compound & system & theory & solution energy of Dy on the W site [eV] & ΔH$_{sol}$(Dy on W site) at saturation [eV] & ΔV per Dy-for-W substitution [Å^3] & binding energy between a vacancy and substitutional dysprosium on the tungsten site [eV] \\
\hline
delta-tungsten monocarbide & dilute Dy dopant & r²SCAN & 3.54 & 4.84 & 7.9 & 1.30 \\